[GW (G0W0 from r²SCAN)] Na2PtSe2 (space group #36), uniaxial strain ε = -1.2% along [010]: calculated bandgap = 2.1 eV
[WC] CsCl-type InLa: calculated bandgap = 0.0 eV
[HSE] Sc3Au2Cu (space group P4/mmm): calculated bandgap = 0.0 eV
[DFT-LDA] HgPb6Se3Te4 (space group #160) (remark: doubtful: the gap is so narrow that the bands may be crossed or inverted): calculated bandgap = 0.1 eV
[HSE] PdAu4Sn (space group C2/m), +2.25% biaxial strain in the (010) plane: calculated bandgap = 0.0 eV
[evGW0@r²SCAN] BeCd2Te3 (space group #156), +1.2% (0001) biaxial strain: calculated bandgap = 2.2 eV
[r²SCAN] AsCdGaTe (space group #160): calculated bandgap = 0.0 eV
[r²SCAN+rVV10] Cu3Ni2Zr (space group #191): calculated bandgap = 0.0 eV
[PBEsol+DMFT] TaRhCo4 (space group F-43m): calculated bandgap = 0.0 eV
[DFT-LDA] Nb2W2CN3 (space group P3m1): calculated bandgap = 0.0 eV
[HSE06+D3] CdO2PSe (space group #12): calculated bandgap = 2.8 eV
[N12-SX] As2K3Na2Rb (space group #156), uniaxial strain ε = -1% along [11-20]: calculated bandgap = 0.7 eV